Simulation summary

compound & symmetry & functional & result \\
\hline
RuFeScSi₂ & I4̄m2 & r2SCAN meta-GGA & ω_p 2.75 eV; Fermi-surface rms average of v_F 2.76 ×10⁵ m/s; product of resistivity and mean free path 20.9 ×10⁻¹⁶ Ω m²; min. plasma freq. 2.64 eV; maximum plasma energy ħω_p 2.95 eV; resistivity–mean free path product along the best axis 17.8 ×10⁻¹⁶ Ω m² \\
IrAlPtO₆ & P3̄1c & r2SCAN meta-GGA & ω_p 1.70 eV; Fermi-surface rms average of v_F 1.78 ×10⁵ m/s; product of resistivity and mean free path 33.2 ×10⁻¹⁶ Ω m²; min. plasma freq. 1.40 eV; maximum plasma energy ħω_p 2.17 eV; resistivity–mean free path product along the best axis 21.4 ×10⁻¹⁶ Ω m² \\
Ga₂PdRh₃ & Pmc2₁ & r2SCAN meta-GGA & ω_p 2.56 eV; Fermi-surface rms average of v_F 2.36 ×10⁵ m/s; product of resistivity and mean free path 19.5 ×10⁻¹⁶ Ω m²; min. plasma freq. 2.14 eV; maximum plasma energy ħω_p 2.87 eV; resistivity–mean free path product along the best axis 15.2 ×10⁻¹⁶ Ω m² \\
YPt2Zn3 & Immm & r2SCAN meta-GGA & ω_p 4.02 eV; Fermi-surface rms average of v_F 5.72 ×10⁵ m/s; product of resistivity and mean free path 18.6 ×10⁻¹⁶ Ω m²; min. plasma freq. 3.24 eV; maximum plasma energy ħω_p 5.02 eV; resistivity–mean free path product along the best axis 12.0 ×10⁻¹⁶ Ω m² \\
Ga₂MgSr₂ & C2/m & r2SCAN meta-GGA & ω_p 2.77 eV; Fermi-surface rms average of v_F 3.46 ×10⁵ m/s; product of resistivity and mean free path 24.2 ×10⁻¹⁶ Ω m²; min. plasma freq. 2.09 eV; maximum plasma energy ħω_p 3.08 eV; resistivity–mean free path product along the best axis 19.3 ×10⁻¹⁶ Ω m² \\
Cr3Si & Pm-3n & r2SCAN meta-GGA & ω_p 4.21 eV; Fermi-surface rms average of v_F 3.66 ×10⁵ m/s; product of resistivity and mean free path 10.2 ×10⁻¹⁶ Ω m² \\
RhLaGeN & P4/nmm & r2SCAN meta-GGA & ω_p 3.59 eV; Fermi-surface rms average of v_F 5.05 ×10⁵ m/s; product of resistivity and mean free path 19.8 ×10⁻¹⁶ Ω m²; min. plasma freq. 3.55 eV; maximum plasma energy ħω_p 3.65 eV; resistivity–mean free path product along the best axis 19.7 ×10⁻¹⁶ Ω m² \\
Al₃CuCa₃Ge₂ & P6̄2m & r2SCAN meta-GGA & ω_p 2.74 eV; Fermi-surface rms average of v_F 5.70 ×10⁵ m/s; product of resistivity and mean free path 38.7 ×10⁻¹⁶ Ω m²; min. plasma freq. 2.70 eV; maximum plasma energy ħω_p 2.76 eV; resistivity–mean free path product along the best axis 35.9 ×10⁻¹⁶ Ω m² \\
RaNiH4 & Cmcm & r2SCAN meta-GGA & ω_p 0.67 eV; Fermi-surface rms average of v_F 2.51 ×10⁵ m/s; product of resistivity and mean free path 298 ×10⁻¹⁶ Ω m²; min. plasma freq. 0.56 eV; maximum plasma energy ħω_p 0.72 eV; resistivity–mean free path product along the best axis 256 ×10⁻¹⁶ Ω m² \\
Mg2RhPd & P4/mmm & r2SCAN meta-GGA & ω_p 5.73 eV; Fermi-surface rms average of v_F 8.78 ×10⁵ m/s; product of resistivity and mean free path 13.7 ×10⁻¹⁶ Ω m²; min. plasma freq. 5.43 eV; maximum plasma energy ħω_p 5.87 eV; resistivity–mean free path product along the best axis 12.8 ×10⁻¹⁶ Ω m² \\
Ag₂Pt₂B & P4/mbm & r2SCAN meta-GGA & ω_p 4.49 eV; Fermi-surface rms average of v_F 9.46 ×10⁵ m/s; product of resistivity and mean free path 23.9 ×10⁻¹⁶ Ω m²; min. plasma freq. 3.68 eV; maximum plasma energy ħω_p 5.77 eV; resistivity–mean free path product along the best axis 14.8 ×10⁻¹⁶ Ω m² \\
Ni6RuPt5 & Immm & r2SCAN meta-GGA & ω_p 5.10 eV; Fermi-surface rms average of v_F 3.38 ×10⁵ m/s; product of resistivity and mean free path 8.62 ×10⁻¹⁶ Ω m²; min. plasma freq. 4.70 eV; maximum plasma energy ħω_p 5.54 eV; resistivity–mean free path product along the best axis 7.90 ×10⁻¹⁶ Ω m² \\
PtMo₅Nb₆ & Immm & r2SCAN meta-GGA & ω_p 4.55 eV; Fermi-surface rms average of v_F 5.32 ×10⁵ m/s; product of resistivity and mean free path 13.8 ×10⁻¹⁶ Ω m²; min. plasma freq. 4.17 eV; maximum plasma energy ħω_p 5.03 eV; resistivity–mean free path product along the best axis 11.9 ×10⁻¹⁶ Ω m² \\
Sc3MgIr8 & P3m1 & r2SCAN meta-GGA & ω_p 2.34 eV; Fermi-surface rms average of v_F 2.97 ×10⁵ m/s; product of resistivity and mean free path 29.1 ×10⁻¹⁶ Ω m²; min. plasma freq. 2.22 eV; maximum plasma energy ħω_p 2.39 eV; resistivity–mean free path product along the best axis 28.1 ×10⁻¹⁶ Ω m² \\
GaNiLa & P2₁/c & r2SCAN meta-GGA & ω_p 2.20 eV; Fermi-surface rms average of v_F 2.95 ×10⁵ m/s; product of resistivity and mean free path 31.7 ×10⁻¹⁶ Ω m²; min. plasma freq. 1.88 eV; maximum plasma energy ħω_p 2.68 eV; resistivity–mean free path product along the best axis 23.0 ×10⁻¹⁶ Ω m² \\
Y₄SiAsTe₂ & P2/m & r2SCAN+rVV10 & ω_p 3.47 eV; Fermi-surface rms average of v_F 6.81 ×10⁵ m/s; product of resistivity and mean free path 28.3 ×10⁻¹⁶ Ω m²; min. plasma freq. 3.07 eV; maximum plasma energy ħω_p 3.69 eV; resistivity–mean free path product along the best axis 26.0 ×10⁻¹⁶ Ω m² \\
Ga₉Ir₂Sr₃ & Immm & r2SCAN meta-GGA & ω_p 3.22 eV; Fermi-surface rms average of v_F 5.09 ×10⁵ m/s; product of resistivity and mean free path 26.4 ×10⁻¹⁶ Ω m²; min. plasma freq. 2.28 eV; maximum plasma energy ħω_p 4.23 eV; resistivity–mean free path product along the best axis 15.8 ×10⁻¹⁶ Ω m² \\
Cu4AgAu5 & P4/mmm & r2SCAN meta-GGA & ω_p 8.20 eV; Fermi-surface rms average of v_F 11.8 ×10⁵ m/s; product of resistivity and mean free path 8.88 ×10⁻¹⁶ Ω m²; min. plasma freq. 7.76 eV; maximum plasma energy ħω_p 8.41 eV; resistivity–mean free path product along the best axis 8.14 ×10⁻¹⁶ Ω m² \\
In₃AgBa₂ & Cm & r2SCAN meta-GGA & ω_p 2.80 eV; Fermi-surface rms average of v_F 3.90 ×10⁵ m/s; product of resistivity and mean free path 28.8 ×10⁻¹⁶ Ω m²; min. plasma freq. 2.19 eV; maximum plasma energy ħω_p 3.34 eV; resistivity–mean free path product along the best axis 20.5 ×10⁻¹⁶ Ω m² \\
Ga₂Rh₃Ti & P4/mmm & r2SCAN meta-GGA & ω_p 4.48 eV; Fermi-surface rms average of v_F 4.91 ×10⁵ m/s; product of resistivity and mean free path 13.7 ×10⁻¹⁶ Ω m²; min. plasma freq. 4.06 eV; maximum plasma energy ħω_p 5.21 eV; resistivity–mean free path product along the best axis 10.6 ×10⁻¹⁶ Ω m² \\
In₃IrMg₃ & P6₃/mmc & r2SCAN meta-GGA & ω_p 4.62 eV; Fermi-surface rms average of v_F 6.30 ×10⁵ m/s; product of resistivity and mean free path 16.4 ×10⁻¹⁶ Ω m²; min. plasma freq. 4.09 eV; maximum plasma energy ħω_p 5.53 eV; resistivity–mean free path product along the best axis 12.8 ×10⁻¹⁶ Ω m² \\
ZnIr₃Sc₂ & P3̄m1 & r2SCAN meta-GGA & ω_p 5.99 eV; Fermi-surface rms average of v_F 8.54 ×10⁵ m/s; product of resistivity and mean free path 12.1 ×10⁻¹⁶ Ω m² \\
Y₆C₂S & C2/m & r2SCAN meta-GGA & ω_p 2.33 eV; Fermi-surface rms average of v_F 3.06 ×10⁵ m/s; product of resistivity and mean free path 29.2 ×10⁻¹⁶ Ω m²; min. plasma freq. 1.04 eV; maximum plasma energy ħω_p 3.32 eV; resistivity–mean free path product along the best axis 14.9 ×10⁻¹⁶ Ω m² \\
NiCoP & P4/nmm & r2SCAN meta-GGA & ω_p 2.86 eV; Fermi-surface rms average of v_F 4.90 ×10⁵ m/s; product of resistivity and mean free path 31.0 ×10⁻¹⁶ Ω m²; min. plasma freq. 2.62 eV; maximum plasma energy ħω_p 2.98 eV; resistivity–mean free path product along the best axis 28.4 ×10⁻¹⁶ Ω m² \\
AlRu₄Si₃ & I4/mmm & r2SCAN meta-GGA & ω_p 5.99 eV; Fermi-surface rms average of v_F 10.2 ×10⁵ m/s; product of resistivity and mean free path 14.4 ×10⁻¹⁶ Ω m²; min. plasma freq. 5.85 eV; maximum plasma energy ħω_p 6.06 eV; resistivity–mean free path product along the best axis 14.0 ×10⁻¹⁶ Ω m² \\
Y3RuIr2In2Sn & Amm2 & r2SCAN meta-GGA & ω_p 2.72 eV; Fermi-surface rms average of v_F 2.97 ×10⁵ m/s; product of resistivity and mean free path 21.3 ×10⁻¹⁶ Ω m²; min. plasma freq. 2.28 eV; maximum plasma energy ħω_p 3.28 eV; resistivity–mean free path product along the best axis 14.0 ×10⁻¹⁶ Ω m² \\
La2Ir4GeSb3 & P-4m2 & r2SCAN meta-GGA & ω_p 3.53 eV; Fermi-surface rms average of v_F 4.23 ×10⁵ m/s; product of resistivity and mean free path 18.4 ×10⁻¹⁶ Ω m²; min. plasma freq. 2.27 eV; maximum plasma energy ħω_p 4.02 eV; resistivity–mean free path product along the best axis 14.5 ×10⁻¹⁶ Ω m² \\
EuCsS₂ & P6₃/mmc & r2SCAN+rVV10 & ω_p 1.15 eV; Fermi-surface rms average of v_F 1.40 ×10⁵ m/s; product of resistivity and mean free path 65.4 ×10⁻¹⁶ Ω m²; min. plasma freq. 0.36 eV; maximum plasma energy ħω_p 1.39 eV; resistivity–mean free path product along the best axis 47.2 ×10⁻¹⁶ Ω m² \\
ordered MnAs₀.₇₅P₀.₂₅ & Pmm2 & r2SCAN meta-GGA & ω_p 4.94 eV; Fermi-surface rms average of v_F 6.22 ×10⁵ m/s; product of resistivity and mean free path 13.3 ×10⁻¹⁶ Ω m²; min. plasma freq. 4.70 eV; maximum plasma energy ħω_p 5.28 eV; resistivity–mean free path product along the best axis 11.5 ×10⁻¹⁶ Ω m² \\
Y2HfZn6 & P6/mmm & r2SCAN meta-GGA & ω_p 4.48 eV; Fermi-surface rms average of v_F 5.41 ×10⁵ m/s; product of resistivity and mean free path 14.0 ×10⁻¹⁶ Ω m²; min. plasma freq. 3.62 eV; maximum plasma energy ħω_p 5.83 eV; resistivity–mean free path product along the best axis 8.05 ×10⁻¹⁶ Ω m² \\
Sc₅Se₄ & I4/m & r2SCAN meta-GGA & ω_p 1.93 eV; Fermi-surface rms average of v_F 2.23 ×10⁵ m/s; product of resistivity and mean free path 33.2 ×10⁻¹⁶ Ω m²; min. plasma freq. 1.66 eV; maximum plasma energy ħω_p 2.39 eV; resistivity–mean free path product along the best axis 20.1 ×10⁻¹⁶ Ω m² \\
SnAuPd₄ & C2/m & r2SCAN meta-GGA & ω_p 5.72 eV; Fermi-surface rms average of v_F 7.30 ×10⁵ m/s; product of resistivity and mean free path 11.6 ×10⁻¹⁶ Ω m²; min. plasma freq. 5.01 eV; maximum plasma energy ħω_p 6.27 eV; resistivity–mean free path product along the best axis 10.3 ×10⁻¹⁶ Ω m² \\